First-principles data

vdW-DF3-opt2 gives Ta3TeBr7 (space group P3m1) a density of 6.90 g/cm³ and an energy above competing phases of -10 meV/atom.
Experimentally, SrO (Fm-3m) has a density of 5.009 g/cm³ (298 K) and a cohesive energy of 240 kcal/mol. r2SCAN predicts that rock-salt SrO (space group Fm-3m) has a density of 5.01 g/cm³, an energy above competing phases of -120 meV/atom and a cohesive energy of 5.29 eV/atom.
r²SCAN+rVV10 gives Ge1 Sb3 Te6 (space group R-3m) a density of 6.37 g/cm³, an energy above competing phases of 24 meV/atom, a cohesive energy of 2.84 eV/atom and a states at Fermi level of 0.43 per eV per atom.
LDA predicts that B30 K1 Mg9 Sc9 (space group P31m) has a density of 2.79 g/cm³, an energy above competing phases of 30 meV/atom and a states at Fermi level of 0.24 per eV per atom.
r²SCANh predicts that Ag15 Mg1 N32 P15 Si1 (space group P1) has a density of 6.12 g/cm³ and an energy above competing phases of 137 meV/atom.
r2SCAN predicts that F18 Na3 Sr2 Th3 (space group I-43m) has a density of 5.63 g/cm³, an energy above competing phases of 31 meV/atom and a cohesive energy of 5.56 eV/atom.
Measurements on N1 Ta2 (P63/mmc) find a cohesive energy of 7.98 eV per atom (atomization enthalpy at 298 K, thermochemical cycle). Measurements on N1 Ta2 (hexagonal) find a density of 15.8 g/cm³. r2SCAN predicts that N1 Ta2 (space group P-3m1) has a density of 15.58 g/cm³, an energy above competing phases of 122 meV/atom, a cohesive energy of 7.81 eV/atom and a states at Fermi level of 0.37 per eV per atom.
r2SCAN predicts that La2 O9 Si3 (space group P63/m) has a density of 4.15 g/cm³, an energy above competing phases of 43 meV/atom and a cohesive energy of 6.73 eV/atom.